DFT results

compound & space group & system & method & result \\
\hline
Mo2Al & Fm-3m & - & r²SCAN & DOS within ~0.2 eV of E_F 1.194 states/eV per atom; ⟨v_F⟩ 3.440 10⁵ m/s \\
Ba₂ZrRuO₆ & Fm3̄m & at p = 1.5 GPa & GGA-PBEsol & unit-cell edge length a 8.117 angstrom; crystal density 6.992 g/cm^3; mean NN distance 2.169 angstrom \\